DFT results

| Formula | Case | Method | Remark | Result |
|---|---|---|---|---|
| the aqueous equilibrium [Pb(H2O)6]²⁺ + C2H4O7P2⁴⁻ ⇌ [Pb(C2H4O7P2)(H2O)]²⁻ + 5 H2O | ligand, in any protonation state: 1-hydroxyethane-1,1-diphosphonate | ωB97M-V/SMD//B3LYP-D4 with 12 explicit outer waters | this method missed its lab check; the method's mean absolute error on like measurements is 1.8 log units | lg K for complex formation at 25 °C 17.3; standard reaction free energy ΔG° at 25 °C -98.6 kJ/mol |
| gas-phase reaction SnH3(iBu) → SnH3 + iBu | - | PBE0-D3(BJ) | - | ΔH_diss(298 K) of the bond 264.0 kJ/mol; ΔS(298 K, 1 bar) for the reaction 170 J/(mol K) |